DFT results

* Ge2CO6 in No. 21: DFT-PBE E_form -1.2 eV per atom
* CoNiSn2 in No. 58: DFT-PBEsol cell volume per atom 17 Å3/atom
* AuInSn in No. 8, +2% equibiaxial strain in (001): DFT (LDA) longest Au–neighbour distance in the first coordination sphere 2.905 Å, strain along the (001) plane normal -2.328 %
* InAl3P4 in No. 6, pressure: 0.5 GPa: DFT-PBEsol lattice parameter along the a axis 6.444 Å, unit-cell parameter b 3.920 Å, unit-cell edge length c 6.792 Å, crystal density 3.094 g/cm3, mean distance to the closest neighbouring atom 2.378 Å
* NiIn2SnO6 in No. 187: DFT-PBEsol lattice parameter along the a axis 3.504 Å, unit-cell edge length c 11.60 Å, crystal density 6.769 g/cm3, mean distance to the closest neighbouring atom 2.001 Å
* Cs3BrI2 in No. 123, +1% equibiaxial strain in (001): DFT-HSE06 calculated Eg (direct) 5.059 eV
* LaFePtGe2 in No. 119, -1.5% equibiaxial strain in (001): DFT-PBE net magnetic moment μ 0.5 μB/atom
* orthorhombic tridymite (SiO2) in C2221, +4.5% uniaxial strain along [010]: Tersoff (force field) energy difference ΔE with respect to the unstrained lattice 9.280 meV per atom, uniaxial stress (tension positive) 4.463 GPa
* In4P3Sb in Amm2: DFT-HSE06 (remark: doubtful: the step to a band edge, which was taken from another method's bands, may not hold here) calculated band gap 0.0 eV
* In2GaAlO6 in No. 187, under uniaxial strain of +2% in the [0001] direction: DFT-PBE lattice parameter along the a axis 3.306 Å, unit-cell edge length c 12.35 Å, crystal density 6.001 g/cm3, mean distance to the closest neighbouring atom 1.996 Å, d_min(In–first shell) 2.208 Å, longest In–neighbour distance in the first coordination sphere 2.208 Å
* CdHg4ZnSe6 in No. 8: DFT-PBEsol average distance from the Se site to its 4 nearest neighbors 2.617 Å
* TaP in P-6m2: DFT (LDA) softest optical mode frequency at q = 0 (negative if unstable) 349.6 cm-1